Calculated properties

rev-vdW-DF2 gives monoclinic Re4 S1 Te7 (Cm) a Re-site bond length averaged over the 6 nearest neighbours of 2.699 angstrom.

rev-vdW-DF2 gives monoclinic Re1 S2 Se2 Sn1 (P2/m) a Re-site bond length averaged over the 6 nearest neighbours of 2.438 angstrom.

PBE gives monoclinic Co2 O8 Re1 W1 (P2) a Re-site bond length averaged over the 6 nearest neighbours of 1.948 angstrom.

PBE+D3(BJ) predicts that monoclinic Nb1 Re3 S4 Se4 (Pm) has a Re-site bond length averaged over the 6 nearest neighbours of 2.481 angstrom.

PBE+D3(BJ) predicts that monoclinic Re1 S3 Se1 W1 (Cm) has a Re-site bond length averaged over the 6 nearest neighbours of 2.430 angstrom.

r²SCAN+D3(BJ) gives monoclinic Re1 S2 Se2 W1 (Pm) a Re-site bond length averaged over the 6 nearest neighbours of 2.463 angstrom.